First-principles data

vdW-DF3-opt2 run on K2NbBr2I4 (space group I4/mmm) finished: DOS within ~0.2 eV of E_F = 0.878 states/eV per atom